{"compound": "MgRuSn4", "space_group": "I4/mcm", "system": "Cd substituting for Mg, 1 in 4", "method": "PBE", "substitution energy E_sub [eV]": 0.74}
{"compound": "HfO4Sn", "space_group": "No. 65", "system": "N at the O position (N_O) (next to 2 Hf and 1 Sn), 1 in 16", "method": "PBE", "substitution energy E_sub [eV]": 5.07}
{"compound": "InCu7O4", "space_group": "P2/m", "system": "F substituting for O (4-fold site), 1 in 8", "method": "PBE", "remark": "doubtful: it includes the strain energy of another functional's geometry", "substitution energy E_sub [eV]": -0.16}
{"compound": "CIn2Te", "space_group": "No. 160", "system": "P at the C position (P_C), 1 in 7", "method": "WC", "remark": "doubtful: it includes the strain energy of another functional's geometry", "substitution energy E_sub [eV]": -2.59}
{"compound": "GaP (gallium phosphide)", "system": "Si at the P position (Si_P), 1 in 16", "method": "MACE-MPA-0 (machine-learned potential)", "substitution energy E_sub [eV]": 1.13}
{"compound": "2H-WSe2", "space_group": "P63/mmc", "system": "Bi substituting for W, 1 in 8", "method": "PBE+D3(BJ)", "substitution energy E_sub [eV]": 4.94}
{"compound": "BPS4", "space_group": "I-4", "system": "Ge substituting for B, 1 in 5", "method": "r2SCAN", "substitution energy E_sub [eV]": 1.75}
{"compound": "Ga3In3P2Sb4", "space_group": "No. 3", "system": "Pb at the In position (Pb_In) (next to 4 Sb), 1 in 6", "method": "PET-MAD-S 1.6+D3(BJ) (machine-learned potential)", "substitution energy E_sub [eV]": 0.97}
{"compound": "ordered SnSe0.5S1.5", "space_group": "No. 166", "system": "As at the S position (As_S), 1 in 12", "method": "PBE", "substitution energy E_sub [eV]": 1.64}
{"compound": "CHf3N2", "space_group": "No. 10", "system": "O at the N position (O_N) (site 1 of 3), 1 in 8", "method": "MACE-MPA-0 (machine-learned potential)", "substitution energy E_sub [eV]": -1.37}
{"compound": "ZnSnSb2 (zinc tin antimonide)", "space_group": "No. 122", "system": "S at the Sb position (S_Sb), 1 in 16", "method": "r2SCAN", "remark": "doubtful", "substitution energy E_sub [eV]": -0.23}
{"compound": "LaO6RuSc2", "space_group": "No. 146", "system": "P at the O position (P_O) (3-fold site), 1 in 24", "method": "r2SCAN", "remark": "doubtful: it includes the strain energy of another functional's geometry", "substitution energy E_sub [eV]": 4.23}